Formula	Symmetry	Method	Magnetic moment [μB/atom]
Ti2NbO6	I41/amd	r2SCAN meta-GGA	0.00
ordered KGa0.75Al0.25O2	Pca21, No. 29	r2SCAN meta-GGA	0.00
Ga2O2NCl5	P-1, No. 2	r2SCAN+rVV10	0.00
AcZnAsO	P4/nmm, No. 129	HSE06 hybrid DFT	0.00